Within r2SCAN+rVV10, a tetragonal CuBSe2(110)/trigonal Ge2Sb2Te5(0001) junction is found to have a work of separation of 0.256 J/m², a shortest distance across of 3.49 Å and an interface dipole of -0.0572 eV. a tetragonal AlInAs2(112) [zincblende (110)]/orthorhombic Ag2SiO3(001) junction was studied in r2SCAN+rVV10, where its work of separation equals 1.58 J/m², its shortest distance across equals 1.76 Å and its interface dipole equals -0.663 eV. Within r2SCAN+rVV10, a cubic KCl(110)/orthorhombic Sc2S3(001) junction, lattice match 2 is found to have a work of separation of 0.636 J/m², a shortest distance across of 2.56 Å and an interface dipole of -1.16 eV. Within r2SCAN+rVV10, a trigonal Ti6O(10-10)/body-centered cubic Ta(110) junction is found to have a work of separation of 4.11 J/m², a shortest distance across of 2.53 Å and a contact potential of -1.74 eV. a cubic ZnSe(100)/orthorhombic InGaN2(100) [wurtzite (11-20)] junction was studied in r2SCAN+rVV10, where its work of separation equals 1.55 J/m², its shortest distance across equals 1.92 Å and its interface dipole equals 0.0435 eV. a cubic Ge(100)/orthorhombic Pb2OClF(010) junction was studied in r2SCAN+rVV10, where its work of separation equals 0.758 J/m², its shortest distance across equals 2.40 Å and its interface dipole equals 0.0194 eV. Within r2SCAN+rVV10, a monoclinic Sr2Ru3O10(110)/monoclinic TiO(20-1) junction is found to have a work of separation of 5.29 J/m², a shortest distance across of 1.71 Å and a contact potential of 2.48 eV. a rhombohedral GeSb2Te4(0001)/monoclinic BiVO4(010) junction was studied in r2SCAN+rVV10, where its work of separation equals 0.322 J/m², its shortest distance across equals 3.12 Å and its interface dipole equals -0.521 eV. a foordite SnNb2O6(100)/tetragonal SnO2(101) junction was studied in r2SCAN+rVV10, where its work of separation equals 0.910 J/m², its shortest distance across equals 2.15 Å and its interface dipole equals -0.0662 eV. a tetragonal BaCu2O2(001)/cubic Co3O4(100) junction was studied in r2SCAN+rVV10, where its work of separation equals 2.43 J/m², its shortest distance across equals 1.73 Å and its interface dipole equals -2.29 eV. Within r2SCAN+rVV10, a full-Heusler Co2FeSi(110)/cubic Cu3VS4(110) junction (remark: this method failed a lab check: work of separation) is found to have a work of separation of 1.47 J/m². a trigonal Ta2C(01-11)/orthorhombic Ir3Si4(100) junction was studied in r2SCAN+rVV10, where its work of separation equals 3.58 J/m², its shortest distance across equals 2.15 Å and its contact potential equals 0.0571 eV. Within r2SCAN+rVV10, a rhombohedral RbDyS2(0001)/rhombohedral Al2O3(0001) junction is found to have a work of separation of 0.483 J/m², a shortest distance across of 2.48 Å and an interface dipole of -2.74 eV. Fm-3m Al(110) on Pm-3m HfRu(110) was studied in r2SCAN+rVV10, where its work of separation equals 3.32 J/m², its shortest distance across equals 2.54 Å and its contact potential equals -0.356 eV. a TiSi2(010) (Cmcm)/SnSe(111) (Cmcm) junction was studied in r2SCAN+rVV10 (remark: this method failed a lab check: work of separation), where its work of separation equals 1.59 J/m². a tetragonal NbPd3(101)/tetragonal Ta2Si(101) junction was studied in r2SCAN+rVV10, where its work of separation equals 4.52 J/m², its shortest distance across equals 2.39 Å and its contact potential equals 0.410 eV. a hexagonal Zn(10-10)/β-TeO3(01-12) junction was studied in r2SCAN+rVV10 (remark: this method failed a lab check: work of separation), where its work of separation equals 3.10 J/m². Within r2SCAN+rVV10, Fm-3m TaN(100) on Fm-3m Xe(100) (remark: this method failed a lab check: work of separation) is found to have a work of separation of 0.289 J/m². Within r2SCAN+rVV10, Ibam Ti6Ge5(110) on Fm-3m ZrN(100) is found to have a work of separation of 2.11 J/m², a shortest distance across of 2.13 Å and a contact potential of 2.39 eV. Within r2SCAN+rVV10, P-1 HfZrO4(001) [baddeleyite (001)] on Pmc21 AlGaN2(100) [wurtzite (11-20)] is found to have a work of separation of 3.62 J/m², a shortest distance across of 1.78 Å and an interface dipole of 0.481 eV. Within r2SCAN+rVV10, a cubic InSb(110)/rhombohedral CaPtF6(01-12) junction is found to have a work of separation of 0.672 J/m², a shortest distance across of 2.14 Å and an interface dipole of -0.806 eV. a cubic BaSe(100)/rhombohedral RbSmO2(10-14) junction was studied in r2SCAN+rVV10, where its work of separation equals 0.464 J/m², its shortest distance across equals 2.60 Å and its interface dipole equals 0.804 eV. Within r2SCAN+rVV10, a rhombohedral TlSbTe2(10-14)/tetragonal BaTiO3(100) junction is found to have a work of separation of 0.563 J/m², a shortest distance across of 2.66 Å and an interface dipole of -0.0582 eV. Within r2SCAN+rVV10, an orthorhombic Ba2ZnAs2(110)/cubic Rb2Te(110) junction is found to have a work of separation of 0.463 J/m², a shortest distance across of 3.33 Å and an interface dipole of -0.253 eV. R-3m Y2C(0001) on Pm-3m HfRu(110) was studied in r2SCAN+rVV10, where its work of separation equals 2.90 J/m², its shortest distance across equals 2.88 Å and its contact potential equals -0.566 eV. Within r2SCAN+rVV10, a hexagonal Zr3Al3C5(0001)/cubic LaSb(100) junction is found to have a work of separation of 1.36 J/m², a shortest distance across of 2.72 Å and a contact potential of -1.13 eV. P-3m1 SnS2(0001) on F-43m GaN(111)A was studied in r2SCAN+rVV10, where its work of separation equals 1.22 J/m², its shortest distance across equals 1.67 Å and its interface dipole equals 0.460 eV. a face-centered cubic Al(111)/hexagonal Nb2GaC(0001) junction was studied in r2SCAN+rVV10, where its work of separation equals 3.89 J/m², its shortest distance across equals 2.68 Å and its contact potential equals -0.761 eV. Within r2SCAN+rVV10, a B3 AlSb(100)/tetragonal Cu2CdSiTe4(001) junction is found to have a work of separation of 1.15 J/m², a shortest distance across of 2.51 Å and an interface dipole of 1.20 eV. a trigonal Ti3O(0001)/cubic LaP(100) junction was studied in r2SCAN+rVV10 (remark: this method failed a lab check: work of separation), where its work of separation equals 2.34 J/m². a monoclinic CuAl(001)/cubic perovskite RbGeI3(100) junction, lattice match 3 was studied in r2SCAN+rVV10 (remark: this method failed a lab check: work of separation), where its work of separation equals 1.03 J/m². Within r2SCAN+rVV10, a trigonal Mg3Nb6O11(0001)/hexagonal MoTe2(0001) junction is found to have a work of separation of 0.655 J/m², a shortest distance across of 2.89 Å and an interface dipole of -0.779 eV.